Simulation summary

r2SCAN+rVV10 run on Ba2Ag2SbAs [P-6m2] finished: ΔHf = -0.9 eV/atom
r²SCAN run on As1 Ca1 Pt5 [R3̄] finished: ΔHf = -0.6 eV/atom
r²SCAN run on Y3Ni2Ru [P4/mmm] finished: ΔHf = -0.3 eV/atom
r²SCAN run on Cs1 O6 Po2 [Fd3̄m] finished: ΔHf = -1.0 eV/atom
r²SCAN run on O6 Pt1 Ra2 Th1 [Fm3̄m] finished: ΔHf = -2.7 eV/atom
r²SCAN run on Ge2 Rh2 Y1 [P4/nmm] finished: ΔHf = -0.9 eV/atom
r²SCAN run on Nb2OsPtSn2 [I-42d] finished: ΔHf = -0.5 eV/atom
r2SCAN+rVV10 run on Cs1 Sb2 Se4 [P1̄] finished: ΔHf = -0.6 eV/atom
r2SCAN+rVV10 run on Bi1 Ra1 Tl1 [P3m1] finished: ΔHf = -0.7 eV/atom
r²SCAN run on Cs3 F9 Rh2 [P6₃/mmc] finished: ΔHf = -2.4 eV/atom
r²SCAN run on Co1 Mg2 [Fddd] finished: ΔHf = 0.1 eV/atom
r²SCAN run on As1 K2 Na1 O4 [P2₁/m] finished: ΔHf = -1.9 eV/atom